Calculated properties

r2SCAN run on Pt4B in R-3m finished: absorption of a small sphere in water (400 to 700 nm) = 17 μm²/μm³, absorption of a small sphere in water (700 to 1350 nm) = 3.2 μm²/μm³
r2SCAN run on BiMg2O4 in C2/m finished: absorption of a small sphere in water (400 to 700 nm) = 4.9 μm²/μm³, absorption of a small sphere in water (700 to 1350 nm) = 7.5 μm²/μm³
r2SCAN run on Ta4InGeC2 in P-6m2 finished: absorption of a small sphere in water (400 to 700 nm) = 13 μm²/μm³, absorption of a small sphere in water (700 to 1350 nm) = 5.3 μm²/μm³
r2SCAN run on YAg2Zn2 in I4/mmm finished: absorption of a small sphere in water (400 to 700 nm) = 37 μm²/μm³, absorption of a small sphere in water (700 to 1350 nm) = 2.5 μm²/μm³
r2SCAN run on BaAg2Al3 in P6/mmm finished: absorption of a small sphere in water (400 to 700 nm) = 18 μm²/μm³, absorption of a small sphere in water (700 to 1350 nm) = 4.2 μm²/μm³
r2SCAN run on Nb4SnGeB2 in P-6m2 finished: absorption of a small sphere in water (400 to 700 nm) = 11 μm²/μm³, absorption of a small sphere in water (700 to 1350 nm) = 5.8 μm²/μm³
r2SCAN run on NiAu4Zn2 in I4/mmm finished: absorption of a small sphere in water (400 to 700 nm) = 15 μm²/μm³, absorption of a small sphere in water (700 to 1350 nm) = 3.2 μm²/μm³
r2SCAN run on AlB2-type YbSi2 finished: absorption of a small sphere in water (400 to 700 nm) = 19 μm²/μm³, absorption of a small sphere in water (700 to 1350 nm) = 3.3 μm²/μm³
r2SCAN run on ScCu4Ag in F-43m finished: absorption of a small sphere in water (400 to 700 nm) = 19 μm²/μm³, absorption of a small sphere in water (700 to 1350 nm) = 6.1 μm²/μm³
r2SCAN run on TmPt2Si in Pnma finished: absorption of a small sphere in water (400 to 700 nm) = 14 μm²/μm³, absorption of a small sphere in water (700 to 1350 nm) = 5.4 μm²/μm³
r2SCAN run on Cr4GeSiC2 in P-6m2 finished: absorption of a small sphere in water (400 to 700 nm) = 13 μm²/μm³, absorption of a small sphere in water (700 to 1350 nm) = 4.4 μm²/μm³
r2SCAN run on LaPtAuSn2 in P4/nmm finished: absorption of a small sphere in water (400 to 700 nm) = 17 μm²/μm³, absorption of a small sphere in water (700 to 1350 nm) = 7.7 μm²/μm³
r2SCAN run on La7Ru2Ge2 in Imm2 finished: absorption of a small sphere in water (400 to 700 nm) = 13 μm²/μm³, absorption of a small sphere in water (700 to 1350 nm) = 4.0 μm²/μm³
r2SCAN run on Sr2Pt4CuAl3 in P-4m2 finished: absorption of a small sphere in water (400 to 700 nm) = 26 μm²/μm³, absorption of a small sphere in water (700 to 1350 nm) = 5.2 μm²/μm³
r2SCAN run on HfZrAu6 in C2/m finished: absorption of a small sphere in water (400 to 700 nm) = 19 μm²/μm³, absorption of a small sphere in water (700 to 1350 nm) = 6.0 μm²/μm³
r2SCAN run on Sc3Ni2Al7 in R-3m finished: absorption of a small sphere in water (400 to 700 nm) = 13 μm²/μm³, absorption of a small sphere in water (700 to 1350 nm) = 6.2 μm²/μm³